Simulation summary

As2CaNiPd (space group I-4m2)
functional: DFT (r2SCAN)
DOS(E_F): 0.41 per eV per atom

Cs3S6Sr2U (space group C2/m)
functional: r²SCAN+rVV10
energy separation between the spin-up and spin-down valence band maxima: 0.64 eV
CBM offset between the two spin channels: 0.42 eV